amorphous Ga2O3, Ga atom (bonded to 5 O; 3.14 Å from the defect) at an O vacancy holding two H (charge 0; as two H on metals; the missing O was bonded to 3 Ga; nearest metals Ga at 1.6 Å, Ga at 2.0 Å, Ga at 2.1 Å, Ga at 3.0 Å and Ga at 3.6 Å); r²SCAN (remark: such values missed their lab check; a learned potential made the glass); ⁷¹Ga quadrupole coupling constant (C_Q): 19.3 MHz; quadrupolar asymmetry: 0.59
a shorted capacitor of wurtzite Al0.67Sc0.33N (0001) between Pt(111) electrodes, 8 cation planes thick, ordered alloy with zigzag chains of the rarer cation, fcc Pt strained to fit the film, abrupt single-domain model, with Ru in place of the metal of the electrode's first plane at its top interface, at the bottom electrode; TASK on r²SCAN+rVV10 geometries (remark: the same calculation in r2SCAN+rVV10 missed its lab check; an electrode reconstructed; includes any change in the interface's bonding); electron barrier change ΔΦn upon polarization switching (away from the electrode minus toward it): -0.44 eV
vacancy-compensated Gd-doped Pca2₁ HfO2, Gd on 12.5% of cation sites and vacancies on 3.12% of O sites, (111)-oriented film at -2% epitaxial strain, biaxial, one Hf28Gd4O62 special quasirandom structure, uniform switching in which polar layers become spacers and vice versa; GGA-PBEsol (remark: not checked against measurements; includes an atom's hop to another site); polarisation switching barrier: 57.0 meV per formula unit; energy of the switched state referenced to the as-built state, dopants staying on the same sites: 49.0 meV per formula unit; switched charge density along c divided by two (Ps): 45.4 μC/cm²
amorphous In-Ga-O with In:Ga = 1:5, O atom (bonded to 1 In and 2 Ga; 2.98 Å from the defect) at an O vacancy holding two H (charge 0; as two H on metals; the missing O was bonded to 1 In and 2 Ga; nearest metals Ga at 2.0 Å, In at 2.0 Å, Ga at 2.4 Å, Ga at 3.0 Å and Ga at 3.2 Å); LAK on r²SCAN geometries (remark: such values missed their lab check; a learned potential made the glass); ¹⁷O quadrupole coupling C_Q (eQV_zz/h): 4.86 MHz
bare Cu(100), reaction N2H4 → NHNH2* + H* (dissociative adsorption), 1.01 nm² cell; r²SCAN+rVV10 (remark: this method missed its lab check on barriers); barrier height referenced to the adsorbed state: 1.05 eV; apparent activation energy (TS relative to the separated reactants): -0.17 eV; reverse barrier: 1.09 eV
wurtzite aluminum nitride, Sc_Al–N_i pair, charge 0, Cs symmetry, local vibrational mode: the only one, mainly a stretch of N-N; RPBE at r²SCAN's lattice; harmonic vibrational wavenumber: 1267 cm-1
gaseous SeMe(NiPr2), name: (diisopropylamido)(methyl)selenium; binary-encounter-Bethe (BEB) theory on G0W0 levels//ωB97X-D3(BJ) (remark: not checked against measurements); total electron-impact ionization cross section at 70 eV: 28.4 Å²; total electron-impact ionization cross section at 100 eV: 27.2 Å²; total electron-impact ionization cross section at 200 eV: 21.1 Å²; total electron-impact ionization cross section at 500 eV: 12.2 Å²; total electron-impact ionization cross section at 1000 eV: 7.33 Å²
Si(111) with one H on each top Si atom, etch step F2(g) → F (on a further Si) + F (on the site's own Si), with the surface's Si-Si (the named bond) and Si-Si parted, and Si-H formed (the first reaction of F2 near the Si-Si back bond of (*Si)2SiF2; once the site has reacted with 1 HF), periodic surface cell, 1.15 nm² in area; RPBE//r²SCAN+rVV10 (remark: not checked against measurements); adsorption energy E_ads prior to reaction, with negative values for exothermic adsorption: 0.09 eV; energy of the product relative to the separated reactants: -5.29 eV
the reaction O2* → 2 O* on Ir(111) precovered with 7.8 CO per nm², 1.03 nm² cell; r²SCAN+rVV10//rev-vdW-DF2 (remark: the same calculation in rev-vdW-DF2 missed its lab check on clean surfaces' barriers); activation energy from the adsorbed reactant: 0.25 eV; activation barrier for the back reaction starting from separately adsorbed products: 2.58 eV; transition-state energy relative to that on the clean surface, both referenced to the gas phase: 0.27 eV
the reaction SiCl4* → SiCl3* + Cl* on Co/Si-terminated CoSi(100) precovered with 1.9 (EtCp) per nm², 1.56 nm² cell; optB88-vdW//rev-vdW-DF2 (remark: the same calculation in rev-vdW-DF2 missed its lab check on clean surfaces' barriers; DFT didn't follow the whole path); activation energy from the adsorbed reactant: 0.45 eV
reaction Pt(CH2CHCH2)2* → Pt(CH2CHCH2)(CH2CHCH)* + H* on Si-terminated PtSi(011) (axes b < a < c) precovered with 2.5 H per nm², slab area 1.58 × 10⁻¹⁴ cm² per cell; RPBE//rev-vdW-DF2 (remark: the barrier may be too low, as DFT didn't follow the whole path); activation energy from the adsorbed reactant: 0.89 eV; transition-state energy relative to the gas-phase reactant: -1.41 eV; transition-state energy relative to that on the clean surface, both referenced to the gas phase: 0.05 eV
acetic acid adsorbed on bare rutile GeO2(110), coverage 0.93 per nm², intact; r²SCAN+rVV10 (remark: depends on the slab's thickness; at best metastable, as a reacted form is lower in r2SCAN+rVV10); ΔE_ads (negative means binding): -1.61 eV
h-boron nitride, B_N–V_N pair, at the measured lattice, charge 0, spin 1/2, about Cs symmetry, nucleus: B with 2 N at 1.43 to 1.46 Å, 3.56 Å from the atom with the most spin; HSE; ¹¹B nuclear quadrupole coupling eQV_zz/h: 3.61 MHz; η_EFG: 0.33; local spin population from Voronoi analysis: 0.019 electrons; integrated s spin density inside the atomic PAW sphere: -0.001 electrons; integrated p spin density inside the atomic PAW sphere: 0.005 electrons
Si–N bond cleavage in Si(NH2)(OH)2-NHSiH3 (a silicon nitride cluster model) by HF2⁻ with NH4⁺ in aqueous solution, 3 extra explicit H2O, [preassociated etchant] = 1 M, associative alternative to the lowest-energy path found; ωB97M-V/C-PCM//B3LYP-D4 (remark: this method missed its lab check; ωB97M-V's Si-N barriers are far below those from measured etch rates); activation free energy at 25 °C (largest rise from the reactants or any earlier minimum): 65.1 kJ/mol
amorphous InGaZnO4 of low density (4.75 g/cm³), O atom (neighbours Zn at 1.91 Å (which has 3 O), In at 2.10 Å (5 O), In at 2.10 Å (4 O); 2.87 Å from the defect) at an O vacancy (charge 0; the missing O was bonded to 2 In, 1 Ga and 1 Zn; nearest metals Zn at 1.8 Å, Ga at 1.9 Å, In at 2.6 Å, In at 2.6 Å and Ga at 3.3 Å); r²SCAN with a full core hole (remark: such values missed their lab check; a learned potential made the glass); O K-edge XAS onset shift vs. the same atom in the defect-free structure: -0.11 eV; centre-of-gravity shift of the O K-edge absorption spectrum with respect to the same atom in the defect-free cell: 0.11 eV
substitutional S on Si sites at the MoSi2(110)/TaN(0001) interface (tetragonal MoSi2, N-terminated WC-type TaN), 1 solute per 0.71 nm², 4:9 surface unit cell match, twist angle 0.1°, TaN strain 2.8% and 2.5%; GGA-PBEsol (remark: not checked against measurements; an idealized interface, with no sites tried inside the TaN); segregation energy at the most stable site, relative to a substitutional site in bulk MoSi2 (negative = favorable segregation): -1.25 eV
clean CuO(111), reaction CuCl2* + PMe3(g) → CuCl2(PMe3)* at a top Cu atom (originally bonded to 3 O), periodic surface cell, 1.39 nm² in area; r²SCAN+rVV10 (remark: not checked against measurements; a state may be metastable; r2SCAN+rVV10 distorts this crystal's cell); ligand uptake energy (negative = exothermic): -0.95 eV
amorphous Ga-Zn-O with Ga:Zn = 1:5, Zn atom (with a share of the trapped electrons; neighbours O at 1.97, 2.00 and 2.00 Å; nearest metal Zn at 2.35 Å; 4.81 Å from the defect) at interstitial H (charge -1; as a hydroxyl; nearest metals Zn at 2.4 Å, Zn at 2.5 Å, Zn at 2.6 Å, Zn at 2.6 Å and Zn at 2.8 Å); LAK ΔSCF on r²SCAN geometries (remark: not checked against measurements; a learned potential made the glass; it may ionize in a larger cell; metals trap two of the electrons, and in HSE06 such forms are almost never as stable as charge +1; includes a lasting rearrangement of the glass; without the cell's charged background, about 0.2 eV higher per unit of positive charge); Zn 2p core-level binding energy shift relative to the Zn average in the defect-free film: -0.38 eV
Os (osmium) (P6_3/mmc, hexagonal), freestanding 0.65 nm (0001) film, 3-atomic-layer slab, ordered Cl adsorption on the top side at a coverage of 7.7 × 10¹⁴ atoms/cm²; PBEsol on rescaled r²SCAN geometries; DOS at EF per conductor atom: 0.680 states/(eV atom)
near-interface O dangling bond back-bonded to three Hf for amorphous HfO2 on monolayer WS2, 1.8 Å into the amorphous HfO2 from interface 1, total charge 0, reaction: O-H + H′2 → O-H′ + HH′; RPBE (remark: one path at one site in one model; an end point may not be fully relaxed; the path dips below its end; not checked against measurements); product-state energy referenced to the isolated neutral passivated defect and gaseous H2: 0.43 eV
sapphire (alumina), Ir_i defect, charge -2, spin 1/2, about C1 symmetry, nucleus: Ir with 4 Al at 2.21 to 2.53 Å and 4 O at 2.28 to 2.51 Å, part of the defect and with the most spin; HSE (remark: transition-metal guests' couplings missed their lab check; a lower, rearranged state exists; much of the isotropic part may be the PAW potential's error; the PAW potential made test molecules' isotropic parts too large; the orbital term is left out, and may be large; the isotropic part lacks core polarization; in a test radical the isotropic part was over 25% off the all-electron value); ¹⁹³Ir isotropic hyperfine parameter a: 533 MHz
the aqueous cleavage of the Ga-O bond of Ga(OH)2(H2O)-OIn(OH)2(H2O) (a cluster model of an oxide of In, Ga, Zn or Sn, such as IGZO or ITO) by HF2⁻, 3 further explicit waters, etchant at 1 mol/L, a path on which the metal first binds the new group; ωB97M-V/SMD//B3LYP-D4 (remark: this method missed its lab check; includes the metal's uptake of water; the metal may hold too few waters; forms with a further bridge, which can be much lower, were left out); relative free energy ΔG of IM1 at 25 °C (bond still intact, new ligand other than water at the metal centre, separated reactants taken as zero): -60.3 kJ/mol; G_rel(TS2) at 25 °C (Ga–F bond making, isolated reactants = 0): -47.9 kJ/mol; Gibbs energy of the 2nd intermediate with respect to the infinitely separated reactants at 25 °C (bond retained, new group other than water coordinated to the metal): -72.5 kJ/mol; Gibbs free energy of the product complex relative to the separated reactants at 25 °C: -49.1 kJ/mol
amorphous Ga-Zn-O with Ga:Zn = 5:1, Ga atom (with a share of the trapped electrons; neighbours O at 1.86, 1.89 and 1.96 Å; nearest metal Ga at 2.49 Å; 1.52 Å from the defect) at an O vacancy (charge 0; the missing O was bonded to 3 Ga; nearest metals Ga at 1.5 Å, Ga at 1.7 Å, Ga at 2.4 Å, Ga at 3.1 Å and Ga at 3.4 Å); r²SCAN (remark: not checked against measurements; a learned potential made the glass; with the core hole its sign may differ); initial-state chemical shift of the Ga 1s binding energy from its mean in the defect-free film: 0.06 eV; change in the atom's initial-state Ga 1s binding energy on introducing the defect: -0.07 eV
freestanding (112)-oriented tetragonal Hf0.5Zr0.5O2 (P42/nmc) thin film with a thickness of 7 cation layers, indexed with a = 3.6 Å, b = 3.6 Å, c = 5.2 Å, alternating Hf/Zr layers, no adsorbates; HSE06 on r²SCAN+rVV10 geometries (remark: not checked against measurements; it may have no barrier to the lower form; only metastable; the k-mesh can miss a band edge); depth of the valence band maximum below the higher of the two surface vacuum levels: 7.32 eV; ionization energy of the surface with the lower vacuum level: 7.18 eV; EA (higher-vacuum-level surface): 2.18 eV; electron affinity (E_vac − EC), lower-E_vac surface: 2.04 eV
gaseous InMe(NMe2)2, name: bis(dimethylamido)(methyl)indium; binary-encounter-Bethe (BEB) theory on Hartree-Fock orbitals with an ωB97M-V threshold (remark: this method missed its lab check); maximum total EI cross section: 22.8 Å²
3C-SiC(001)-2x1, H-covered except at the site, reaction B(CH3)3(g) → B(CH3)2* + CH3* (dissociative adsorption) at the two atoms of one dimer (bare Si and bare Si), slab model with a 1.52 nm² lateral cell; r²SCAN+rVV10 (remark: this method missed its lab check on barriers; a lower path may exist); barrier height referenced to the adsorbed state: 0.11 eV; apparent activation energy (TS relative to the separated reactants): -0.43 eV; Ea,rev (from an intermediate): 2.28 eV; ΔE‡_overall, largest rise from any state to a subsequent one: 0.11 eV
amorphous In-Ga-O with In:Ga = 2:1, In atom (bonded to 6 O at 2.11 to 2.26 Å), quenched sample no. 8, free of defects; LAK on r²SCAN geometries (remark: such values missed their lab check, which had only other elements; a learned potential made the glass); C_Q (e²qQ/h) of ¹¹⁵In: 112 MHz
amorphous In-Ga-O with In:Ga = 1:2, O atom (bonded to 1 In and 2 Ga; to 1 In and 3 Ga without the defect; 1.88 Å from the defect) at an O vacancy (charge +2; the missing O was bonded to 1 In and 2 Ga; nearest metals Ga at 2.0 Å, Ga at 2.3 Å, In at 2.5 Å, Ga at 2.9 Å and Ga at 3.1 Å); LAK on r²SCAN geometries (remark: such values missed their lab check; a learned potential made the glass); ¹⁷O quadrupole coupling C_Q (eQV_zz/h): 5.01 MHz
Ge(100)-(2×1):SH,H with one SH and one H per dimer and the SH groups aligned along one side of the row, reaction S-H* + Si2Cl6 → S-Si(SiCl3)Cl2* + HCl (first ligand exchange; SiCl3 = trichlorosilyl), slab model with a 1.28 nm² lateral cell; transition-state theory on ωB97M-V//r²SCAN+rVV10 with a CCSD(T) cluster correction (remark: r2SCAN+rVV10 missed its lab check on barriers); base-10 logarithm of the per-site rate (s⁻¹, per free site) of barrier crossing from the gas at 1 Torr and 100 °C: -8.1; base-10 logarithm of the per-site rate (s⁻¹, per free site) of barrier crossing from the gas at 1 Torr and 200 °C: -6.5; base-10 logarithm of the per-site rate (s⁻¹, per free site) of barrier crossing from the gas at 1 Torr and 300 °C: -5.4; base-10 logarithm of the per-site rate (s⁻¹, per free site) of barrier crossing from the gas at 1 Torr and 400 °C: -4.6; lg(k/s⁻¹), adsorbed state → TS, at 100 °C: -1.5; lg(k/s⁻¹), adsorbed state → TS, at 200 °C: 1.3
Al3Ir (P63/mmc), free-standing 0.85 nm thick (11-20) film, 4 atomic layers, 300 K, current along [1-100]; PBEsol + non-self-consistent spin-orbit coupling on rescaled r²SCAN geometries (remark: not checked against measurements); ballistic electrical conductance per unit transverse length: 4.56 G₀/nm; conductance per unit cross-section in the ballistic limit: 0.414 ×10¹⁵ S/m²; ballistic conductance per unit area relative to bulk: 1.59; conductivity relative to bulk at the same constant relaxation time: 1.45
clean Cu2O(111), surface Cu atom (bonded to 2 O, and to C and Mo of the adsorbate; 0.8 Å below the adsorbate-free surface's top heavy atom) beside intact adsorbed Mo(CO)6, adsorbed at a surface density of 0.81 × 10¹⁴ per cm²; HSE06 ΔSCF on r²SCAN+rVV10 geometries (remark: its lab check passed, but had no case like this; another termination may be more stable; the surface is metastable, as it has a lower form; partly dissociated, with a bond stretched by over 18%; includes a rearrangement of the slab; a bond of the surface opens; less sure for a transition metal in a compound); Cu 2p3/2 chemical shift referenced to the substrate's own Cu 2p3/2 line: 0.20 eV
ferroelectric orthorhombic hafnium oxide, Mg_Hf–Mg_Hf pair, global-minimum configuration found for each charge state; r²SCAN (remark: not checked against measurements); minimum principal component of the elastic dipole tensor, charge state -2, Fermi level at the valence band maximum (positive for expansion): -2.8 eV; middle principal elastic dipole moment at charge -2, Fermi level at VBM (sign convention: positive expands the crystal): 8.9 eV; largest principal value of the elastic dipole tensor in charge state -2 with the Fermi level at the VBM (positive for lattice expansion): 13.2 eV